Relaxed structures from a DFT study of a Si vacancy near the interface of Si2N2O on Si(001)

They can include metastable forms and reference structures, such as a clean host or a free molecule. Learned potentials proposed many of the starting structures, and made any amorphous part.

A periodic cell (H8N50O25Si160, charge -2), relaxed in r2SCAN:
243
Lattice="11.5491 0 0 0 11.5491 0 -0.0578 0.2343 28.0609" pbc="T T T"
O 7.334 7.464 0.108
N 11.336 0.225 0.158
N 3.506 3.351 0.346
Si 9.502 3.9 0.725
Si 6.526 11.49 0.652
Si 5.858 7.658 0.836
Si 1.39 0.352 0.884
Si 5.104 3.71 0.92
Si 1.4 7.8 0.879
Si 9.71 0.099 0.984
Si 10.504 7.81 0.987
Si 2.082 4.036 1.138
Si 1.916 9.826 2.045
Si 5.818 1.817 2.102
Si 9.643 5.872 2.08
Si 5.964 9.655 2.096
Si 5.578 5.731 2.173
Si 9.542 2.06 2.264
Si 9.776 9.675 2.255
Si 1.684 2.099 2.415
Si 1.944 6.003 2.351
Si 7.653 5.827 3.44
Si 3.914 9.763 3.397
Si 3.821 1.923 3.497
Si 7.634 1.99 3.596
Si 11.499 5.787 3.603
Si 7.798 9.62 3.57
Si 0.112 9.755 3.628
Si 3.838 5.936 3.7
Si 11.38 2.051 3.76
Si 3.853 0.052 4.904
Si 3.856 3.889 4.887
Si 7.689 3.947 4.902
Si 7.707 7.708 4.926
Si 0.014 7.771 4.939
Si 3.896 7.896 4.941
Si 7.719 11.582 4.923
Si -0.011 0.081 5.032
Si 11.504 3.961 5.069
Si 1.955 0.073 6.321
Si 5.784 0.062 6.279
Si 1.959 3.901 6.301
Si 5.77 3.943 6.274
Si 1.957 7.787 6.305
Si 5.804 7.801 6.334
Si 9.631 7.753 6.323
Si 9.562 3.948 6.36
Si 9.602 11.598 6.354
Si 5.798 2.011 7.637
Si 1.96 1.998 7.682
Si 9.614 1.998 7.691
Si 1.985 5.829 7.658
Si 5.78 5.837 7.684
Si 9.618 5.848 7.734
Si 1.937 9.702 7.691
Si 5.8 9.729 7.699
Si 9.611 9.681 7.717
Si 0.019 1.995 9.027
Si 3.888 2.022 9.031
Si 0.053 5.799 9.027
Si 7.694 1.998 9.051
Si 3.874 5.828 9.075
Si 7.69 5.832 9.101
Si 0.02 9.695 9.058
Si 3.871 9.72 9.063
Si 7.697 9.727 9.099
Si 0.034 0.096 10.412
Si 3.882 0.131 10.416
Si 0.052 3.885 10.441
Si 0.05 7.725 10.363
Si 3.865 7.773 10.4
Si 7.664 7.783 10.426
Si 7.72 0.121 10.47
Si 3.879 3.897 10.468
Si 7.742 3.87 10.477
Si 9.652 7.724 11.667
Si 5.777 0.124 11.829
Si 1.966 0.153 11.784
Si 5.808 3.867 11.844
Si 1.955 7.795 11.761
Si 5.744 7.778 11.815
Si 9.681 11.632 11.799
Si 9.703 3.816 11.852
Si 1.952 3.89 11.865
Si 9.746 9.626 13.007
Si 9.615 5.829 13.052
Si 1.946 5.879 13.141
Si 5.683 9.738 13.149
Si 1.853 9.763 13.061
Si 5.785 5.813 13.152
Si 9.861 1.899 13.337
Si 1.988 1.991 13.327
Si 5.835 1.99 13.321
Si 7.754 9.554 14.233
Si 11.499 6.047 14.391
Si -0.002 10.123 14.439
Si 3.882 5.809 14.53
Si 7.731 5.776 14.482
Si 3.696 9.776 14.507
Si 7.875 1.894 14.585
Si 3.892 1.989 14.762
Si 0.225 1.923 14.943
Si -0.006 8.103 15.584
Si 3.754 7.796 15.747
Si 7.951 11.333 15.678
Si 0.037 4.2 15.806
Si 7.643 7.75 15.751
Si 7.876 3.881 15.907
Si 3.813 4.005 16.109
Si 3.842 11.553 16.153
Si 9.615 8.228 16.909
Si 6.003 10.666 16.87
Si 5.665 8.152 17.04
Si 1.784 7.809 17.054
Si 5.923 3.646 17.185
Si 9.78 4.414 17.31
Si 1.758 4.661 17.33
Si 0.898 0.627 17.402
Si 9.727 11.095 17.361
N 2.703 0.285 17.52
N 1.742 9.217 17.92
N 1.644 6.271 18.003
O 9.32 1.021 18.071
N 9.161 9.567 18.118
N 6.115 2.143 18.197
H 10.062 3.348 18.302
Si 9.776 6.568 18.442
O 5.334 7.235 18.412
O 1.374 3.685 18.587
N 6.278 4.646 18.619
Si 6.203 0.45 18.692
N 8.252 7.122 19.07
Si 3.293 0.278 19.233
Si 1.357 2.251 19.36
Si 5.452 5.931 19.385
Si 8.816 1.477 19.529
Si 6.55 3.202 19.487
Si 8.302 8.807 19.486
Si 1.567 9.409 19.522
N 4.862 11.214 19.542
Si 1.109 6.569 19.647
N 10.996 7.012 19.649
N 3.081 1.965 19.687
N 7.495 0.457 19.892
N 4.033 5.095 19.907
H 7.89 6.614 19.871
O 6.814 9.363 19.922
N 8.138 3.008 20.029
O 0.029 9.636 20.074
N 2.073 7.913 20.321
N 2.344 10.784 20.279
Si 3.906 3.29 20.447
O 10.041 1.206 20.548
O 5.485 2.944 20.703
Si 10.823 8.361 20.718
Si 5.488 10.01 20.684
N 1.308 5.372 20.816
O 6.2 6.425 20.817
N 0.641 2.586 20.982
N 9.198 8.726 20.972
Si 2.991 5.435 21.205
N 4.705 8.588 21.386
Si 7.466 0.292 21.598
Si 10.729 2.139 21.683
Si 8.285 3.239 21.741
Si 3.042 8.117 21.726
N 2.988 3.8 21.775
Si 1.272 3.957 21.769
O 9.876 3.535 21.919
Si 2.345 10.872 21.993
N 6.001 11.088 21.967
Si 5.873 7.442 22.069
H 7.437 4.343 22.181
O 11.497 8.139 22.184
N 8.688 10.945 22.361
O 3.571 0.213 22.499
N 7.961 1.723 22.534
N 3.078 6.571 22.479
Si 8.656 9.259 22.489
N 7.133 8.452 22.745
O 1.04 11.501 22.697
N 2.514 9.35 22.781
Si 5.051 0.314 23.126
N 10.692 1.429 23.275
N 5.142 2.017 23.348
Si 9.087 0.687 23.431
H 6.036 2.487 23.367
N 0.794 4.287 23.46
N 5.378 6.381 23.459
H 6.703 8.837 23.587
Si 11.089 8.066 23.735
Si 0.79 1.063 23.853
O 7.949 6.043 23.871
N 9.717 9.107 23.929
N 2.188 2.095 23.956
Si 3.77 5.967 23.96
N 10.521 6.501 23.981
Si 3.868 2.601 24.261
N 3.483 4.3 24.378
Si 11.321 5.12 24.471
Si 2.205 9.4 24.461
Si 1.888 3.651 24.632
Si 6.519 5.96 24.6
N 5.293 11.364 24.748
Si 9.2 5.926 24.844
N 0.925 8.234 24.765
H 1.823 10.732 24.823
N 8.486 11.533 24.932
N 9.881 4.347 25.046
H 5.132 10.414 25.055
O 6.547 4.46 25.226
Si 9.192 10.01 25.292
O 0.561 0.671 25.425
N 3.21 6.75 25.407
O 3.486 9.271 25.546
O 6.42 7.095 25.777
N 0.627 5.608 25.934
Si 1.518 7.026 25.855
Si 5.397 0.967 26.018
N 4.127 2.1 25.95
N 6.856 1.94 26.126
O 8.07 9.17 26.133
N 9.79 1.716 26.323
N 1.631 3.282 26.316
O 8.892 6.655 26.268
O 10.403 10.47 26.291
Si 8.248 0.966 26.374
Si 10.979 0.456 26.529
Si 9.768 3.409 26.457
Si 6.875 3.607 26.592
Si 7.681 7.684 26.612
Si 3.567 7.988 26.566
Si 2.943 2.464 27.122
Si 0.792 4.449 27.26
N 2.01 7.77 27.346
N 8.37 3.85 27.374
O 5.458 11.64 27.411
O 5.794 4.231 27.58
H 10.023 8.182 27.641
N 10.797 3.954 27.708
O 4.722 8.112 27.667
O 2.402 1.045 27.771
N 8.138 0.289 28.015

A periodic cell (H8N50O25Si160, charge -1, net moment 1 μB), relaxed in r2SCAN:
243
Lattice="11.5491 0 0 0 11.5491 0 -0.0578 0.2343 28.0609" pbc="T T T"
O 7.379 7.475 0.112
N 11.327 0.23 0.169
N 3.504 3.334 0.358
Si 9.499 3.904 0.709
Si 6.547 11.48 0.673
Si 1.379 0.342 0.891
Si 5.103 3.696 0.914
Si 5.91 7.627 0.861
Si 1.378 7.779 0.897
Si 9.707 0.098 0.983
Si 10.488 7.811 0.992
Si 2.076 4.028 1.126
Si 1.901 9.816 2.038
Si 5.816 1.81 2.104
Si 9.63 5.868 2.071
Si 5.972 9.641 2.099
Si 5.593 5.708 2.181
Si 9.529 2.063 2.25
Si 9.764 9.676 2.253
Si 1.672 2.097 2.408
Si 1.927 5.986 2.355
Si 7.652 5.815 3.442
Si 3.902 9.761 3.373
Si 3.807 1.92 3.48
Si 7.626 1.992 3.59
Si 11.479 5.78 3.592
Si 7.792 9.621 3.571
Si 0.099 9.755 3.617
Si 11.362 2.048 3.741
Si 3.83 5.931 3.682
Si 3.829 0.049 4.88
Si 3.832 3.886 4.864
Si 7.673 3.942 4.896
Si 7.685 7.705 4.911
Si 11.537 7.771 4.913
Si 3.866 7.899 4.907
Si 7.699 11.585 4.911
Si 11.512 0.082 5.013
Si 11.477 3.954 5.047
Si 5.741 3.943 6.245
Si 1.927 0.077 6.295
Si 5.754 0.065 6.253
Si 9.578 0.052 6.336
Si 1.928 3.903 6.271
Si 9.543 3.942 6.338
Si 1.926 7.792 6.269
Si 5.766 7.808 6.293
Si 9.607 7.756 6.294
Si 5.756 2.014 7.604
Si 1.937 5.837 7.612
Si 5.727 5.85 7.632
Si 1.92 2.003 7.651
Si 9.578 2.002 7.668
Si 9.59 5.85 7.688
Si 1.897 9.705 7.656
Si 5.756 9.727 7.661
Si 9.574 9.681 7.686
Si 3.845 2.034 8.993
Si 7.648 2.01 9.011
Si 11.527 2.01 8.998
Si 0.011 5.814 8.987
Si 3.818 5.831 9.017
Si 7.646 5.846 9.013
Si 3.826 9.721 9.024
Si 11.527 9.697 9.024
Si 7.65 9.722 9.052
Si 0.001 7.733 10.335
Si 3.816 7.765 10.344
Si 3.833 0.137 10.365
Si 7.649 0.118 10.405
Si 11.525 0.102 10.365
Si -0.005 3.91 10.399
Si 3.81 3.916 10.417
Si 7.654 3.916 10.392
Si 7.634 7.768 10.359
Si 9.6 7.73 11.639
Si 9.602 0.104 11.726
Si 1.91 0.178 11.722
Si 9.596 3.909 11.741
Si 5.714 7.724 11.717
Si 1.911 7.768 11.716
Si 5.719 0.133 11.78
Si 1.892 3.917 11.825
Si 5.735 3.913 11.777
Si 5.681 9.678 12.997
Si 9.614 9.659 12.957
Si 1.894 9.767 12.961
Si 9.633 1.994 13.148
Si 5.721 5.822 13.139
Si 1.911 5.88 13.144
Si 9.557 5.858 13.054
Si 5.735 2.038 13.23
Si 1.88 2.005 13.262
Si 7.652 9.556 14.224
Si -0.003 9.814 14.302
Si 11.462 5.992 14.391
Si 3.745 9.666 14.367
Si 7.734 1.994 14.531
Si 7.663 5.796 14.473
Si 3.834 5.82 14.556
Si 3.806 2.065 14.689
Si 11.481 2.064 14.671
Si 7.687 11.418 15.572
Si 7.58 7.764 15.748
Si -0.019 7.981 15.678
Si 4.116 11.502 15.73
Si 11.512 4.179 15.843
Si 3.697 7.808 15.799
Si 7.809 3.932 15.934
Si 11.31 11.533 15.862
Si 3.775 4.009 16.137
Si 9.547 8.255 16.89
Si 5.908 10.674 16.97
Si 5.623 8.169 17.065
Si 1.769 7.85 17.204
Si 9.361 11.15 17.223
Si 5.882 3.682 17.252
Si 9.731 4.469 17.345
Si 1.715 4.556 17.376
O 9.263 1.04 18.029
N 1.565 6.196 17.997
N 1.745 9.284 18.031
N 9.081 9.62 18.047
N 6.096 2.21 18.276
H 10.031 3.388 18.306
O 5.333 7.284 18.433
O 1.369 3.363 18.466
Si 9.806 6.659 18.483
N 6.287 4.714 18.629
Si 6.154 0.532 18.775
N 1.703 0.505 18.857
N 8.27 7.184 19.088
Si 1.39 10.335 19.261
Si 5.431 5.98 19.428
Si 8.831 1.5 19.523
Si 1.629 2.122 19.497
Si 6.604 3.297 19.54
Si 8.295 8.869 19.498
N 11.065 7.217 19.599
N 4.862 11.246 19.615
Si 1.101 6.549 19.676
Si 3.301 0.365 19.752
N 7.5 0.495 19.902
N 3.333 2.088 19.891
N 4.022 5.154 19.929
H 7.88 6.677 19.877
O 6.806 9.402 19.92
N 8.205 3.046 20.012
O 0.011 9.924 20.043
N 2.376 7.433 20.39
O 10.105 1.206 20.471
Si 4.035 3.497 20.619
N 2.564 10.563 20.584
N 1.155 5.242 20.748
Si 10.912 8.57 20.67
O 5.636 3.157 20.84
O 6.241 6.453 20.825
Si 5.487 9.999 20.756
N 9.259 8.842 20.928
N 0.797 2.455 21.028
Si 2.839 5.688 21.127
N 4.75 8.587 21.476
Si 7.485 0.328 21.617
Si 10.827 2.082 21.643
Si 8.402 3.27 21.731
O 10.01 3.5 21.847
Si 1.336 3.923 21.781
N 3.017 3.978 21.834
Si 3.082 8.075 21.793
N 6.025 11.114 21.997
Si 5.908 7.434 22.113
O 0.017 8.295 22.145
H 7.64 4.423 22.187
Si 2.407 10.729 22.233
N 8.707 10.975 22.361
N 8.022 1.762 22.52
Si 8.702 9.287 22.478
N 3.029 6.552 22.611
N 7.197 8.453 22.733
O 3.598 11.674 22.733
O 1.064 11.387 22.826
N 2.585 9.228 22.961
Si 5.114 0.28 23.224
N 10.742 1.403 23.248
Si 9.131 0.707 23.429
N 5.174 1.988 23.393
H 6.042 2.5 23.352
N 0.806 4.239 23.466
N 5.396 6.373 23.482
H 6.789 8.834 23.59
Si 11.143 8.088 23.705
Si 0.822 1.044 23.878
O 7.963 6.071 23.876
N 10.564 6.507 23.905
N 9.758 9.121 23.913
N 2.214 2.079 23.96
Si 3.78 5.927 23.997
Si 3.886 2.574 24.295
Si 11.34 5.112 24.433
N 3.515 4.264 24.45
Si 1.906 3.632 24.64
Si 6.54 5.955 24.616
Si 2.235 9.343 24.61
Si 9.24 5.967 24.811
N 0.908 8.214 24.835
N 5.402 11.32 24.827
H 1.853 10.686 24.944
N 8.522 11.55 24.923
N 9.884 4.371 25.021
H 5.181 10.383 25.14
O 6.57 4.448 25.22
Si 9.218 10.018 25.28
O 0.575 0.687 25.453
N 3.228 6.716 25.463
O 3.507 9.248 25.699
O 6.452 7.074 25.809
N 0.632 5.573 25.915
Si 1.527 6.987 25.878
N 4.13 2.05 25.977
Si 5.416 0.947 26.069
O 8.083 9.181 26.111
N 6.861 1.935 26.157
O 8.954 6.699 26.24
N 9.795 1.736 26.325
N 1.633 3.248 26.326
O 10.412 10.48 26.3
Si 8.261 0.97 26.371
Si 9.767 3.436 26.436
Si 10.98 0.47 26.536
Si 6.879 3.607 26.592
Si 7.72 7.693 26.607
Si 3.576 7.918 26.643
Si 2.941 2.436 27.132
Si 0.794 4.428 27.244
N 8.373 3.876 27.364
N 2.002 7.704 27.392
O 5.451 11.636 27.468
O 5.79 4.226 27.577
H 10.023 8.197 27.646
N 10.793 3.965 27.701
O 4.728 8.027 27.744
O 2.403 1.023 27.795
N 8.147 0.282 28.015

A periodic cell (H8N50O25Si160, charge -1, net moment 1 μB), relaxed in r2SCAN:
243
Lattice="11.5491 0 0 0 11.5491 0 -0.0578 0.2343 28.0609" pbc="T T T"
O 7.342 7.465 0.109
N 11.335 0.232 0.162
N 3.506 3.357 0.354
Si 9.5 3.903 0.724
Si 6.529 11.492 0.658
Si 5.866 7.662 0.836
Si 1.388 0.357 0.889
Si 5.106 3.715 0.923
Si 1.394 7.807 0.881
Si 9.709 0.103 0.985
Si 10.498 7.815 0.985
Si 2.082 4.041 1.144
Si 1.91 9.832 2.046
Si 5.815 1.821 2.104
Si 9.635 5.877 2.075
Si 5.963 9.659 2.097
Si 5.575 5.738 2.171
Si 9.534 2.064 2.264
Si 9.771 9.679 2.252
Si 1.678 2.105 2.418
Si 1.935 6.011 2.352
Si 7.646 5.833 3.437
Si 3.908 9.769 3.39
Si 3.814 1.929 3.495
Si 7.627 1.997 3.598
Si 11.489 5.794 3.598
Si 7.794 9.627 3.568
Si 0.104 9.761 3.624
Si 3.831 5.943 3.694
Si 11.37 2.058 3.757
Si 3.841 0.057 4.897
Si 3.843 3.897 4.881
Si 7.675 3.956 4.901
Si 7.697 7.715 4.92
Si 0.001 7.778 4.931
Si 3.883 7.905 4.931
Si 7.708 11.588 4.92
Si 11.524 0.087 5.026
Si 11.488 3.969 5.063
Si 1.94 0.079 6.311
Si 5.769 0.068 6.272
Si 9.589 0.055 6.35
Si 1.942 3.909 6.292
Si 5.752 3.954 6.269
Si 1.942 7.795 6.293
Si 5.789 7.812 6.319
Si 9.619 7.761 6.315
Si 9.548 3.958 6.356
Si 5.776 2.018 7.625
Si 1.962 5.839 7.643
Si 1.94 2.005 7.669
Si 9.595 2.007 7.682
Si 5.755 5.856 7.67
Si 9.601 5.86 7.726
Si 1.918 9.708 7.68
Si 5.781 9.734 7.688
Si 9.595 9.687 7.709
Si 0 2.003 9.015
Si 3.865 2.026 9.017
Si 7.67 2.007 9.035
Si 0.035 5.814 9.019
Si 0.002 9.7 9.048
Si 3.85 9.724 9.05
Si 3.845 5.845 9.059
Si 7.664 5.851 9.08
Si 7.676 9.731 9.085
Si 0.012 0.103 10.396
Si 3.857 0.131 10.401
Si 7.687 0.125 10.448
Si 0.032 3.896 10.423
Si 3.855 3.91 10.438
Si 7.705 3.892 10.443
Si 0.029 7.738 10.365
Si 3.823 7.784 10.395
Si 7.638 7.792 10.418
Si 9.627 7.733 11.663
Si 5.749 0.124 11.814
Si 1.942 0.158 11.77
Si 9.663 3.85 11.804
Si 1.937 3.91 11.839
Si 5.777 3.88 11.814
Si 1.92 7.819 11.78
Si 5.708 7.774 11.794
Si 9.647 11.639 11.767
Si 9.594 5.836 13.048
Si 9.693 9.642 12.999
Si 5.755 5.813 13.136
Si 1.931 5.884 13.137
Si 5.627 9.73 13.122
Si 1.806 9.798 13.096
Si 9.802 1.932 13.26
Si 1.991 2.003 13.287
Si 5.798 2.005 13.286
Si 7.69 9.511 14.2
Si 11.485 6.034 14.385
Si 7.837 1.925 14.544
Si 3.864 5.808 14.528
Si 7.701 5.756 14.462
Si 3.668 9.784 14.52
Si 11.464 10.107 14.469
Si 0.159 1.987 14.795
Si 3.881 1.999 14.754
Si 11.512 8.083 15.605
Si 7.773 11.338 15.576
Si 7.601 7.718 15.735
Si 3.733 7.796 15.745
Si 0.034 4.194 15.817
Si 7.859 3.877 15.906
Si 3.814 4.006 16.114
Si 3.902 11.566 16.155
Si 9.57 8.146 16.901
Si 5.975 10.636 16.902
Si 5.643 8.13 17.044
Si 1.775 7.817 17.064
Si 5.921 3.633 17.201
Si 9.776 4.372 17.313
Si 1.773 4.649 17.342
Si 9.36 10.986 17.281
Si 1.127 0.703 17.469
N 2.854 0.335 17.576
N 1.753 9.251 17.909
N 1.644 6.268 18.004
O 9.357 0.901 18.056
N 9.067 9.487 18.102
N 6.133 2.127 18.21
H 10.068 3.267 18.259
O 5.341 7.221 18.417
Si 9.78 6.519 18.472
O 1.409 3.652 18.591
N 6.299 4.634 18.626
Si 6.23 0.437 18.715
N 8.258 7.052 19.118
Si 3.366 0.297 19.302
Si 1.447 2.255 19.436
Si 5.481 5.924 19.402
Si 8.868 1.437 19.516
Si 6.595 3.192 19.489
Si 8.278 8.737 19.524
Si 1.583 9.424 19.526
N 11.01 7.008 19.648
N 4.912 11.202 19.584
Si 1.124 6.565 19.658
N 3.161 1.98 19.759
N 7.54 0.429 19.89
N 4.065 5.092 19.926
H 7.93 6.544 19.933
O 6.813 9.329 19.941
N 8.19 2.977 19.999
O 0.037 9.633 20.057
N 2.091 7.921 20.314
N 2.369 10.791 20.288
O 10.113 1.203 20.514
Si 3.973 3.311 20.503
O 5.557 2.965 20.734
Si 10.837 8.36 20.721
Si 5.515 9.999 20.73
N 1.335 5.365 20.818
O 6.216 6.43 20.83
N 0.699 2.582 21.019
N 9.208 8.712 20.977
Si 3.015 5.446 21.217
N 4.716 8.587 21.412
Si 7.502 0.288 21.604
Si 10.77 2.129 21.681
Si 8.331 3.232 21.716
Si 3.051 8.123 21.738
N 3.027 3.823 21.807
Si 1.309 3.964 21.804
O 9.921 3.529 21.89
Si 2.366 10.876 22.008
N 6.04 11.091 21.991
H 7.493 4.351 22.13
Si 5.884 7.438 22.092
O -0.037 8.146 22.184
N 8.73 10.944 22.354
O 3.606 0.206 22.495
N 8 1.724 22.519
N 3.084 6.58 22.489
Si 8.675 9.257 22.5
O 1.064 11.515 22.7
N 7.148 8.455 22.753
N 2.517 9.353 22.788
Si 5.077 0.319 23.143
N 10.717 1.43 23.274
Si 9.117 0.687 23.435
N 5.161 2.022 23.358
H 6.054 2.494 23.388
N 0.816 4.295 23.476
N 5.385 6.379 23.467
H 6.731 8.827 23.608
Si 11.1 8.062 23.738
Si 0.813 1.07 23.864
O 7.953 6.033 23.868
N 9.73 9.102 23.933
N 2.208 2.102 23.963
Si 3.777 5.972 23.975
N 10.53 6.497 23.972
Si 3.887 2.607 24.278
N 3.499 4.306 24.399
Si 11.332 5.123 24.481
Si 2.207 9.401 24.471
Si 6.527 5.952 24.608
Si 1.905 3.655 24.651
Si 9.207 5.924 24.839
N 0.931 8.231 24.768
H 1.817 10.732 24.827
N 5.299 11.364 24.762
N 8.496 11.533 24.925
N 9.891 4.345 25.044
H 5.125 10.415 25.068
O 6.549 4.451 25.225
Si 9.202 10.009 25.296
O 0.573 0.679 25.433
N 3.215 6.757 25.416
O 3.489 9.278 25.551
O 6.431 7.09 25.779
N 0.631 5.611 25.944
Si 1.524 7.028 25.866
Si 5.4 0.966 26.034
N 4.135 2.102 25.963
N 6.859 1.936 26.128
O 8.077 9.17 26.131
N 9.794 1.716 26.317
N 1.635 3.283 26.327
O 8.902 6.657 26.261
O 10.414 10.473 26.29
Si 8.252 0.965 26.373
Si 10.985 0.461 26.533
Si 9.771 3.41 26.457
Si 6.877 3.603 26.595
Si 7.691 7.683 26.613
Si 3.571 7.997 26.573
Si 2.947 2.466 27.134
Si 0.792 4.45 27.269
N 8.373 3.852 27.371
N 2.014 7.778 27.352
O 5.456 11.639 27.423
O 5.796 4.229 27.581
H 10.021 8.187 27.638
N 10.797 3.953 27.711
O 4.731 8.119 27.667
O 2.405 1.047 27.78
N 8.14 0.289 28.013

A periodic cell (H8N50O25Si160), relaxed in r2SCAN:
243
Lattice="11.5491 0 0 0 11.5491 0 -0.0578 0.2343 28.0609" pbc="T T T"
O 7.351 7.456 0.098
N 11.319 0.232 0.167
N 3.495 3.325 0.356
Si 9.486 3.914 0.715
Si 6.533 11.479 0.671
Si 1.375 0.324 0.894
Si 5.095 3.694 0.918
Si 5.893 7.618 0.871
Si 1.355 7.755 0.915
Si 9.693 0.097 0.983
Si 10.469 7.802 0.997
Si 2.069 4.018 1.137
Si 1.893 9.802 2.036
Si 5.812 1.806 2.098
Si 9.616 5.865 2.086
Si 5.961 9.639 2.094
Si 9.523 2.064 2.241
Si 5.582 5.7 2.191
Si 9.754 9.676 2.249
Si 1.665 2.081 2.407
Si 1.918 5.971 2.372
Si 3.896 9.759 3.372
Si 3.802 1.916 3.474
Si 7.638 5.809 3.455
Si 7.624 1.99 3.58
Si 11.469 5.771 3.604
Si 7.784 9.623 3.565
Si 0.089 9.75 3.614
Si 11.354 2.043 3.736
Si 3.826 5.924 3.697
Si 3.828 0.051 4.879
Si 3.831 3.87 4.869
Si 7.667 3.925 4.899
Si 7.68 7.711 4.907
Si 11.53 7.769 4.915
Si 3.865 7.902 4.909
Si 7.699 11.589 4.903
Si 11.51 0.08 5.01
Si 11.472 3.941 5.051
Si 5.759 0.078 6.247
Si 1.926 0.083 6.292
Si 9.576 0.053 6.332
Si 1.927 3.891 6.27
Si 5.74 3.914 6.252
Si 9.537 3.928 6.339
Si 1.923 7.795 6.266
Si 5.77 7.82 6.292
Si 9.599 7.755 6.293
Si 5.763 1.997 7.646
Si 1.938 5.833 7.596
Si 5.737 5.841 7.593
Si 1.925 2 7.663
Si 9.58 1.992 7.678
Si 9.58 5.842 7.675
Si 1.899 9.711 7.65
Si 9.574 9.684 7.68
Si 5.767 9.753 7.655
Si -0.018 2.003 9.006
Si 3.837 2.017 9.03
Si 0.006 5.805 8.96
Si 3.841 5.824 8.97
Si 7.632 5.827 8.995
Si 3.835 9.75 9.008
Si 11.528 9.703 9.013
Si 7.672 2.001 9.052
Si 7.658 9.748 9.053
Si -0.002 7.727 10.295
Si 3.859 7.768 10.265
Si 7.61 7.764 10.302
Si -0.02 0.095 10.377
Si 3.8 0.118 10.426
Si -0.003 3.916 10.387
Si 3.836 3.943 10.398
Si 7.678 3.926 10.418
Si 7.696 0.114 10.468
Si 9.564 7.72 11.559
Si 1.963 7.755 11.6
Si 5.716 7.741 11.689
Si 5.727 0.143 11.79
Si 9.67 0.121 11.812
Si 1.853 0.154 11.807
Si 1.912 3.92 11.775
Si 5.746 3.909 11.79
Si 9.63 3.916 11.775
Si 9.619 9.587 12.934
Si 9.631 5.915 13.043
Si 1.829 9.645 12.965
Si 5.689 9.681 12.988
Si 1.926 5.91 13.051
Si 5.79 5.851 13.118
Si 9.741 2.044 13.23
Si 5.72 2.037 13.258
Si 1.829 2.073 13.256
Si 7.665 9.578 14.21
Si 0.009 6.461 14.315
Si 11.499 9.07 14.266
Si 3.73 9.697 14.304
Si 7.752 2.005 14.502
Si 3.852 5.766 14.459
Si 7.736 5.87 14.475
Si 3.748 1.992 14.671
Si 0.016 2.225 14.781
Si 3.891 7.779 15.632
Si 7.567 11.44 15.567
Si 0.026 4.516 15.71
Si 7.78 7.842 15.779
Si 7.839 3.961 15.879
Si 3.676 11.436 15.874
Si 3.81 3.99 16.067
Si 11.195 10.38 16.2
Si 5.754 10.718 16.867
Si 9.764 8.579 17.018
Si 5.745 8.192 17.052
Si 5.912 3.691 17.2
Si 9.781 4.575 17.219
Si 9.198 11.163 17.191
Si 1.792 4.639 17.275
Si 1.734 10.964 17.26
Si 2.347 7.787 17.372
O 9.3 1.081 17.963
N 1.779 6.322 18.09
N 2.067 9.332 18.078
N 6.086 2.202 18.23
H 10.143 3.546 18.223
N 8.936 9.726 18.188
O 1.428 3.482 18.411
Si 9.842 6.713 18.373
O 5.303 7.267 18.405
N 1.851 0.589 18.573
N 6.3 4.703 18.622
Si 6.118 0.502 18.711
N 8.287 7.215 18.979
Si 1.664 2.179 19.348
Si 5.494 5.981 19.421
Si 8.834 1.47 19.458
Si 6.631 3.261 19.484
Si 8.234 8.866 19.517
N 4.82 11.217 19.611
Si 3.265 0.325 19.68
Si 1.103 6.545 19.749
H 7.943 6.609 19.717
N 11.018 7.022 19.673
N 7.479 0.479 19.846
Si 1.65 9.419 19.761
N 3.319 2.046 19.872
N 8.233 3.025 19.95
N 4.1 5.139 20.005
O 6.752 9.361 19.985
O 0.055 9.62 19.988
O 10.096 1.156 20.427
N 2.088 7.885 20.414
Si 4.088 3.384 20.613
N 2.495 10.625 20.631
Si 10.812 8.388 20.733
O 5.675 3.076 20.803
N 1.341 5.275 20.795
O 6.279 6.499 20.808
Si 5.46 10.015 20.771
N 0.786 2.463 20.9
N 9.188 8.741 20.968
Si 3 5.439 21.27
N 4.698 8.578 21.462
Si 7.482 0.327 21.567
Si 10.825 2.052 21.571
Si 8.42 3.26 21.668
O 10.032 3.486 21.773
Si 1.337 3.851 21.778
N 3.057 3.828 21.861
Si 3.066 8.103 21.871
N 6.011 11.141 21.985
H 7.669 4.426 22.114
Si 5.904 7.447 22.108
O -0.036 8.227 22.194
Si 2.416 10.772 22.309
N 8.698 10.965 22.325
N 8.025 1.76 22.467
Si 8.661 9.282 22.503
N 3.031 6.545 22.551
O 3.605 11.73 22.73
N 7.144 8.475 22.774
O 1.061 11.405 22.862
N 2.586 9.254 23.025
Si 5.129 0.328 23.224
N 10.736 1.411 23.197
Si 9.119 0.707 23.396
N 5.16 2.036 23.388
H 6.034 2.542 23.426
N 0.792 4.229 23.42
N 5.375 6.367 23.457
H 6.758 8.8 23.661
Si 11.088 8.077 23.756
Si 0.792 1.082 23.889
O 7.943 6.053 23.851
N 10.531 6.493 23.92
N 9.716 9.119 23.93
N 2.183 2.115 23.959
Si 3.775 5.954 24.013
Si 3.857 2.595 24.303
N 3.478 4.3 24.446
Si 11.309 5.087 24.398
Si 6.525 5.959 24.603
Si 1.87 3.67 24.678
Si 2.176 9.364 24.68
Si 9.207 5.942 24.81
N 5.4 11.348 24.816
N 0.864 8.212 24.862
N 8.508 11.568 24.899
N 9.863 4.35 25.003
H 1.76 10.699 24.982
H 5.224 10.399 25.118
O 6.542 4.46 25.217
Si 9.189 10.037 25.29
O 0.543 0.717 25.45
N 3.211 6.782 25.417
N 0.685 5.504 25.841
O 6.432 7.106 25.764
O 3.436 9.297 25.772
Si 1.508 6.968 25.875
N 4.112 2.061 25.969
Si 5.405 0.964 26.073
N 6.847 1.951 26.144
O 8.058 9.194 26.116
O 8.918 6.692 26.224
N 9.778 1.743 26.322
N 1.618 3.218 26.342
O 10.397 10.493 26.289
Si 8.243 0.981 26.366
Si 9.747 3.438 26.439
Si 10.961 0.482 26.547
Si 6.862 3.62 26.596
Si 7.694 7.7 26.6
Si 3.541 7.933 26.668
Si 2.932 2.419 27.149
Si 0.79 4.41 27.253
N 8.356 3.89 27.357
N 1.977 7.645 27.399
O 5.438 11.644 27.458
O 5.766 4.238 27.57
H 10.014 8.175 27.644
N 10.774 3.996 27.684
O 4.711 8.009 27.741
O 2.404 0.996 27.79
N 8.133 0.284 27.999
